crystal; system; method; remark; adsorption energy (negative if bound) [eV]
Mo(NMe2)4 adsorbed on amorphous SiO2 with 4.1 Si-CH3 per nm²; molecularly adsorbed at 0.69 per nm²; rev-vdW-DF2//r²SCAN+rVV10; "not checked against measurements; one small patch, and a learned potential made the glass"; -0.60